DFT results

With DFT-PBEsol, we obtain for Y- and Nb-codoped o-ZrO2 (Pca2₁), Y at 6.25% and Nb at 6.25% of the cation sublattice (stress-free, one quasi-random Zr28Y2Nb2O64 cell) (remark: not checked against measurements) a B_VRH of 201 GPa and a Hill-averaged shear modulus of 100 GPa.